First-principles data

rutile germania, (0 0 1)-oriented surface, slab thickness = 4.3 Å by revTPSS (remark: doubtful: it includes the strain energy of another functional's geometry) → surface energy γ 2.35 J m-2
ordered Hf0.5Zr0.5O2 (space group Pc), (0 1 0)-oriented surface, slab thickness = 5.2 Å by SevenNet-l3i5 (machine-learned potential) (remark: doubtful: the cells may differ in a second way, such as a distortion that only some of them made, so their differences needn't come from the stated change) → surface energy γ 0.92 J m-2
fcc ruthenium metal, (3 1 1)-oriented surface, slab thickness = 4.6 Å by EAM (force field) → surface energy γ 2.95 J m-2
ordered InP0.5As0.5 (space group R3m), (11-20)-oriented surface, slab thickness = 4.3 Å by PET-OMAD-S (machine-learned potential) → surface energy γ 0.52 J m-2
Al2N3Y (space group P-3m1), (10-10)-oriented surface, slab thickness = 5.4 Å by SevenNet-l3i5 (machine-learned potential) → surface energy γ 2.44 J m-2
AlPS4 (space group I-4), (100) surface, 5.5 Å film by r²SCAN (remark: doubtful: it includes the strain energy of another functional's geometry) → surface energy γ 0.02 J m-2
hexagonal cadmium telluride (space group P63mc), (10-10)-oriented surface, slab thickness = 11.8 Å by GGA-PBE (remark: doubtful: it includes the strain energy of another functional's geometry) → surface energy γ 0.17 J m-2
ordered NiGe0.5Si0.5 (space group Pmc21), (0 1 0)-oriented surface, slab thickness = 5.6 Å by MACE-MPA-0 (machine-learned potential) → surface energy γ 1.85 J m-2